Computed values

diamond cubic elemental silicon, rhodium interstitial (Rh(i)), q = +1, S = 1, ~Td | r²SCAN on HSE06 geometries | spin population summed over all Rh atoms: 0.69 electrons | spin population summed over all Si atoms: 1.31 electrons